Formula, System, Functional, Angle at the hydrogen atom between its bonds to Al and Zr [deg]
α-aluminum oxide, "Zr_{Al}–H_{i} center, charge -2, C3 symmetry, atom: the defect's H, with 1 Al and 1 Zr as neighbours", r2SCAN, 180